Calculated properties

AlH(iPr-amd) adsorbed on Al/Co-terminated CoAl(110), iPr-amd: N,N'-diisopropylacetamidinate
functional: optB88-vdW//rev-vdW-DF2
remark: the same calculation in rev-vdW-DF2 missed its lab check
formation energy (against Al(s), CH4(g), NH3(g) and H2(g)): 2.71 eV

antipolar orthorhombic (Pbca) Hf0.5Zr0.5O2 with Ca on 3.12% of the cation sites and compensating vacancies on 1.56% of the O sites, clamped to the polar phase's (111) plane at -2% biaxial strain, in its own lowest orientation, one quasi-random Zr16Hf15CaO63 cell
functional: HSE06 on r2SCAN+rVV10 geometries
remark: not checked against measurements
calculated band gap (counting any defect levels): 5.47 eV

layered hexagonal ZnO with buckling suppressed by constraint, in-plane cell vectors of the wurtzite phase's (0001) plane scaled by -2% biaxial strain
functional: r²SCAN
remark: not checked against measurements
lattice constant a: 3.171 Å
lattice constant c: 5.063 Å

isolated Mg⁰–Tl⁰ atom pair, lowest electronic state found, relative to the separated-atom limit
functional: scalar-relativistic r2SCAN
remark: not checked against measurements; lacks spin-orbit coupling, which matters here
interaction energy (0.9 Å apart): 198.5 eV
interaction energy (1 Å apart): 127.6 eV
interaction energy (1.1 Å apart): 82.41 eV
interaction energy (1.2 Å apart): 54.13 eV
interaction energy (1.3 Å apart): 36.22 eV
interaction energy (1.4 Å apart): 24.65 eV

Pca2₁ ZrO$_{2}$ with 6.25% Ge on the cation sites, ε = -1% (biaxial), (001) film, Zr$_{30}$Ge$_{2}$O$_{64}$ SQS supercell, uniform P reversal, spacer and polar layers trading places
functional: GGA-PBEsol
remark: not checked against measurements
switching barrier: 19.7 meV per formula unit
energy of the reversed state relative to the start, with the dopants left in place: 0.0 meV per formula unit
spontaneous polarization (half the charge switched along c): 48.4 μC/cm²

β-Si3N4 (space group P63/m), interstitial Au, net spin 1 μB at charge -2 and 0 μB at charge -3
functional: HSE
remark: one charge is never the lowest (negative U)
transition level above valence band (-2/-3): 5.02 eV
transition level below conduction band (-2/-3): 0.75 eV

a-InGaZnO$_{4}$, In atom (neighbours O at 2.03, 2.10, 2.12, 2.17 and 2.24 Å; nearest metal Ga at 2.96 Å; 4.79 Å from the defect) at an O vacancy (charge +1; the missing O was bonded to 1 In, 1 Ga and 2 Zn; nearest metals Ga at 1.8 Å, Zn at 2.1 Å, Zn at 2.1 Å, In at 2.7 Å and In at 3.2 Å)
functional: HSE06 on r2SCAN geometries
remark: a learned potential made the glass; this form is never the stable one in HSE06
net s spin on the atom (in its PAW sphere): 0.002 electrons
net p spin on the atom (in its PAW sphere): 0.001 electrons
net d spin on the atom (in its PAW sphere): 0.000 electrons

Si, O–S complex (O$_\text{i}$–S$_\text{Si}$), charge +1, spin 1/2, about C1 symmetry, nucleus: Si with 3 Si at 2.31 to 2.32 Å, with the most spin
functional: DD-PBE0 on HSE06 geometries
remark: the isotropic part lacks core polarization
isotropic ²⁹Si hyperfine coupling a: -141 MHz
axial ²⁹Si hyperfine coupling b (A∥ = a + 2b): -46.9 MHz